DFT results

crystal & symmetry & theory & remark & heat of formation [eV/atom] \\
\hline
tetragonal CoCuLuP2 & #119 & LDA & doubtful: it includes the strain energy of another functional's geometry & -0.9 \\